Simulation summary

Crystal; Space group; System; Method; Remark; Result
InGaZnO4 (amorphous, low density, 4.75 g/cm³); -; "Ga atom (bonded to 4 O; 3.29 Å from the defect) at an O vacancy holding two H (charge +2; as one H on metal and a hydroxyl; the missing O was bonded to 2 In and 1 Ga; nearest metals Ga at 1.7 Å, In at 2.0 Å, In at 2.4 Å, Ga at 3.3 Å and Zn at 3.8 Å)"; HSE06 on r2SCAN geometries; "such values missed their lab check; a learned potential made the glass"; nuclear quadrupole coupling constant C_Q of ⁷¹Ga 34.7 MHz
H-adsorbed γ-TiAl(110), Al-terminated; -; A = 1.37 nm²; rev-vdW-DF2; -; "φ (coverage 23.4 nm⁻²) 5.63 eV; mean atoms-in-molecules (Bader) net charge per adsorbate at 23.4 per square nanometre -0.74 e"
gas-phase ion-pair formation e⁻ + HfCp → Hf⁺ + Cp⁻ + e⁻; -; -; B2GP-PLYP-D3(BJ)//ωB97X-D3(BJ); "not checked against measurements; spin-contaminated; an atom's spin-orbit lowering may be too small"; thermochemical threshold Eth(0 K) 8.97 eV
N_O in amorphous In-Ga-Zn-O (In:Ga:Zn = 1:4:1); -; in place of an O atom that had three Ga nearest neighbors at 1.83, 1.87 and 1.97 Å; HSE06; "a learned potential made the glass; not checked against measurements, and a related check on crystals missed; one site in one model"; "O vacancy filling energy relative to ½N2 (q = 0 empty, q = -1 filled, EF at the CBM, negative if exothermic) -0.70 eV; O vacancy filling energy relative to ½N2 (q = +2 empty, q = -1 filled, EF at the CBM, negative if exothermic) -1.39 eV"
amorphous Si3N4 functionalized with fluorine at 4.3 atoms/nm² and NH at 4.3 groups/nm²; -; reaction Mo(CO)6 → MoC6O6* (in which the surface's Si-N bond parts), supercell area of 1.16 nm²; r2SCAN+rVV10; "not checked against measurements; its edge-sharing tetrahedra may be unusually reactive; one patch of a glass that a learned potential made; the slab has a lower form"; reaction energy with the products still adsorbed, referenced to the separated reactants -0.46 eV
the gas-phase dissociative ionization e⁻ + SnMe2I → SnMe2 + I⁺ + 2 e⁻; -; -; PBE0-D3(BJ)//ωB97X-D3(BJ); not checked against measurements; thermochemical threshold Eth(0 K) 12.33 eV
reaction TiI4* + SiH3* → TiI3* + SiH3I* on Si-terminated TiSi(210) (axes b < c < a); -; -; rev-vdW-DF2; "this method missed its lab check; close to its periodic image, so may depend on the cell's size"; transition-state energy relative to the separately adsorbed reactants 0.41 eV
the reaction SiH3OCH(CH2N(CH3)2)(CH3)* → dmap* + SiH3* on Ni/Si-terminated NiSi(010) (axes b < a < c); -; dmap: 1-dimethylamino-2-propoxide; r2SCAN+rVV10//rev-vdW-DF2; "the same calculation in rev-vdW-DF2 missed its lab check; the saddle has no imaginary mode on a rigid slab; the barrier may be too low, as DFT didn't follow the whole path; it probably has a faster way to split"; "activation barrier relative to the adsorbed reactant 0.06 eV; transition-state energy referenced to the vapour-phase reactant -1.95 eV"
(0001)-oriented 4H-SiC whose topmost Si atoms each carry one OH; -; etch step (*C)3Si(OH) + HF(g) → (*C)3SiF + H2O(g) (HF replacing OH), in-plane cell area of 0.98 nm²; rev-vdW-DF2//r2SCAN+rVV10; "not checked against measurements; on the hexagonally stacked one of this polytype's two terraces"; "binding energy of the reactant to the surface (negative if bound) -0.50 eV; relative energy of the separated products (separated reactants = 0) -0.12 eV; reaction energy before product desorption (relative to isolated reactants) -0.58 eV; E_des of the gaseous product 0.46 eV"
diamond-cubic Ge; -; substitutional zinc dopant (Zn_Ge), -2 charge state, 1 × 10²⁰ defects per cm³, excluding phonon scattering by free carriers; PBEsol (partly with r2SCAN force constants) + T-matrix and Boltzmann transport; "the same calculation in r2SCAN missed its lab check on dopants that give free carriers; the host's gap nearly or wholly closes in this functional; sensitive to a small gap between the defect's levels"; "200 K lattice thermal conductivity 55.9 W/m·K; 400 K lattice thermal conductivity 28.9 W/m·K; 600 K lattice thermal conductivity 19.1 W/m·K"
surface decomposition of CHCHCHCHC* to CHCCHCHC* + H* on the Al termination of θ-CuAl2(001); -; -; RPBE//rev-vdW-DF2; not checked against measurements; ΔEr (each adsorbed species calculated separately) -0.18 eV
gaseous ClO3; -; name: chlorine trioxide; r2SCAN-D4//ωB97X-D3(BJ); not checked against measurements; "first vertical ionization energy 12.00 eV; AIE 11.00 eV; electron affinity (vertical) 3.00 eV; first VDE of the corresponding monoanion 4.13 eV"
gas-phase reaction Al(CH2CHCH2)(N(CH3)2)2 → AlH(CH2CHCH2)(N(CH3)2) + CH3NCH2; -; -; PBE0-D3(BJ); -; "ν‡ (magnitude of the imaginary frequency) 535 1/cm; d(C–H) at the transition state for the bond being cleaved 1.741 Å; d(Al–N) at the transition state for the bond being cleaved 1.999 Å; Al-H separation at the saddle point for the nascent bond 1.707 Å"
dissociation of adsorbed ZnCl into adsorbed Zn and Cl on Rh(111); -; -; RPBE//rev-vdW-DF2; this method puts whole depositions too far uphill; ΔEr (each adsorbed species calculated separately) 0.29 eV
Zr(cyclo[CCHCHCHCH])(N(CH3)2)3 adsorbed on Si-terminated ZrSi2(021) (axes c < a < b); -; -; r2SCAN+rVV10//rev-vdW-DF2; "the same calculation in rev-vdW-DF2 missed its lab check; some starts fell apart, so it may be short-lived"; formation energy referenced to solid Zr and gas-phase CH4, NH3 and H2 8.27 eV
La3Tl5; Cmcm; at the r2SCAN equilibrium geometry, lattice constants ordered b < a < c; HSE06; -; "Sharvin conductance per unit area through the (001) plane 0.249 ×10¹⁵ S/m²; Sharvin conductance per unit area through the (100) plane 0.255 ×10¹⁵ S/m²; Sharvin conductance per unit area through the (010) plane 0.206 ×10¹⁵ S/m²; Sharvin conductance per unit area through the (110) plane 0.229 ×10¹⁵ S/m²; Sharvin conductance per unit area through the (101) plane 0.248 ×10¹⁵ S/m²; Sharvin conductance per unit area through the (011) plane 0.238 ×10¹⁵ S/m²"
gas-phase reaction Si(NHEt)(OMe)3 → Si(NH2)(OMe)3 + C2H4; -; -; CCSD(T)//PBE0-D3(BJ); not checked against measurements; enthalpy of activation, ΔH‡, at T = 298 K for one step 298.1 kJ mol⁻¹
CO2* → CO* + O* on the Al-terminated Al3Ti(110) surface; -; -; rev-vdW-DF2; not checked against measurements; ΔEr (each adsorbed species calculated separately) -1.52 eV
orthorhombic antipolar Hf0.5Zr0.5O2 (space group No. 61, Pbca) containing silicon on 6.25% of its cation sites; -; polar-phase (111) in-plane lattice, ε∥ = -2%, this phase in its lowest-energy epitaxial orientation, single quasirandom Hf15Zr15Si2O64 supercell; r2SCAN+rVV10; not checked against measurements; "shortest axis of the pseudocubic unit cell 4.969 Å; pseudocubic lattice parameter bpc, with apc ≤ bpc ≤ cpc 5.030 Å; longest edge of the pseudocubic cell 5.181 Å"
gaseous InH(OiPr); -; name: hydrido(isopropoxo)indium; ωB97X-D3(BJ); -; ZPVE 2.798 eV
pristine Mo(110) compared to a-SiO2 with a surface OH density of 4.1 per nm²; -; "initial uptake of bis(cyclopentadienyl)dihydridomolybdenum after the inhibitor (dimethylamino)trimethylsilane (100 Pa; a layer with a one-molecule gap in each cell wherever it stays), P_prec = 10 Pa"; transition-state theory on r2SCAN+rVV10 (no better than guessing on published processes); "this method missed its lab check on sticking probabilities; first steps on ideal surfaces, not a film's selectivity; one patch of a glass that a learned potential made; the slab has a lower form; this approach missed its lab check on selectivity; uptake on Mo(110) may be too high; uptake on SiO2 is rough"; "log10 of the Mo(110)/SiO2 uptake rate ratio at 150 °C 26.0; log10 of the Mo(110)/SiO2 uptake rate ratio at 250 °C 21.9"
clean Mo(110) surface; -; "reaction Ru(EtCp)2 → C14H17Ru* + H* (by C-H scission; Ru(EtCp)2 = bis(ethylcyclopentadienyl)ruthenium) at a full inhibitor layer of butanal (bound by butanal → C4H7O* + ½ H2; 5.9 per nm²), less one molecule per cell,, supercell area of 1.54 nm²"; r2SCAN+rVV10; not checked against measurements; "saddle-point energy relative to the isolated reactants 1.25 eV; energy barrier with respect to the adsorbed state 1.95 eV; shift of the transition-state energy by the inhibitor, inhibited less uninhibited surface, each at its best site 4.34 eV; reaction energy with the products still adsorbed, referenced to the separated reactants 0.45 eV"
Al(CH3)Cl2/Ru(0001); -; -; optB88-vdW//rev-vdW-DF2; "the same calculation in rev-vdW-DF2 missed its lab check; a bond is so stretched that an adsorbate may be little more than its pieces; some starts fell apart, so it may be short-lived"; "adsorbate binding energy (negative = attractive) -2.31 eV; formation energy referenced to solid Al and gas-phase CH4, HCl and H2 -4.09 eV"
Si–Si bond rupture in aqueous medium with HF as the etching species (silicon represented by the cluster SiHF2–SiH3); -; 3 additional explicit water molecules, 1 M etchant, associative mechanism; ωB97M-V/SMD//B3LYP-D4; this method missed its lab check; "Gibbs free energy of activation ΔG‡ at 25 °C for the greatest climb from the reactants or any previously reached minimum 76.3 kJ mol⁻¹; common logarithm of the transition-state theory (TST) rate per bond per second in 1 molar etchant at 25 °C -0.6; log10 k_Eyring (second order, per bond, k in L mol⁻¹ s⁻¹, dilute limit, 25 °C) -0.6"
diamond cubic Si; -; scandium interstitial defect (Sc_i), spin magnetic moments of 1 and 2 μB in charge states +2 and +1, respectively; r²SCAN; "the spin is unsure; such energies were too low in their lab check"; "vertical emission energy for radiative capture of an electron by the defect in charge state +2 0.46 eV; E_opt (vertical), electron photoionization to the conduction band from charge +1 0.56 eV; vertical emission energy for radiative hole capture at charge state +1 0.21 eV; vertical optical ionization energy, hole to the valence band, initial charge state +2 0.31 eV"
wurtzite AlN with Mg on 25% of the cation sites and Ta on 12.5% of the cation sites; -; (0001) film at +3% biaxial strain, one quasi-random Al30Mg12Ta6N48 cell, single domain; r²SCAN; not checked against measurements; "elastic stiffness constant C11 272 GPa; elastic stiffness constant C12 101 GPa; elastic stiffness constant C13 111 GPa; elastic stiffness constant C33 139 GPa; elastic stiffness constant C44 111 GPa"
heavily Zr-doped In2O3 (Ia-3) with 3.12% substitution on the In sublattice (9.5×10²⁰ cm⁻³); -; periodic array of neutral dopants, site beside 6 O, at the undoped r2SCAN lattice, site symmetry 2; r²SCAN; "the same calculation in HSE06 missed its lab check; another form is close in energy, and other methods may prefer it"; change in the electron optical mass on including SOC (rigid bands of the undoped host filled with as many electrons) 0.0 %
CuHfSi; Pnma; at the r2SCAN equilibrium geometry, lattice constants ordered b < a < c; HSE06 + Boltzmann transport with a constant relaxation time; the same calculation in r2SCAN missed its lab check on Hall coefficients for a constant mean free path; "ordinary Hall effect (OHE) coefficient in a weak a-axis magnetic field at 295 K (negative for electrons) 4.11 ×10⁻¹⁰ m³/C; ordinary Hall coefficient for B ∥ b and ωcτ ≪ 1 at 295 K (RH < 0 for electrons) 3.97 ×10⁻¹⁰ m³/C; ordinary weak-field Hall coefficient at 295 K with the field along the c axis (negative for electron-like carriers) 3.08 ×10⁻¹⁰ m³/C; ordinary RH at 295 K (low-field limit, directional average, negative if electron-like) 3.72 ×10⁻¹⁰ m³/C"
Ge–N bond cleavage in Ge(OH)3-NH2 (a cluster model of an oxidized germanium nitride surface) by HF2⁻ in aqueous solution; -; 3 additional explicit water molecules, 1 M etchant, associative mechanism; ωB97M-V/C-PCM//B3LYP-D4; "this method missed its lab check; the change with temperature is unreliable"; common logarithm of the transition-state theory (TST) rate per bond per second in 1 molar etchant at 80 °C 5.9
pair of neutral N and Sc atoms in vacuum; -; spin-polarized (unrestricted), lowest state found; scalar-relativistic r2SCAN; -; "expectation value of the total spin-squared operator S² at r = 0.35 Å 1.00; expectation value of the total spin-squared operator S² at r = 0.4 Å 1.00; expectation value of the total spin-squared operator S² at r = 0.45 Å 1.00; expectation value of the total spin-squared operator S² at r = 0.6 Å 2.00; expectation value of the total spin-squared operator S² at r = 0.7 Å 2.00; expectation value of the total spin-squared operator S² at r = 0.8 Å 0.75"
atomic B adsorbed on Al-terminated Al3Ta(110); -; -; RPBE//rev-vdW-DF2; the same calculation in rev-vdW-DF2 missed its lab check; energy of formation from BH3(g) and H2(g) 0.75 eV
AlSb; F-43m; three-layer twin on (111), both interfaces combined, period 54 Å; HSE06 on r2SCAN geometries; not checked against measurements; "calculated narrowing of the energy gap Eg 0.019 eV; ΔE_VBM (E_VBM minus that of the perfect crystal) 0.018 eV; ΔEc relative to the perfect crystal (positive = higher in energy) -0.001 eV; calculated band gap of the perfect crystal 1.767 eV"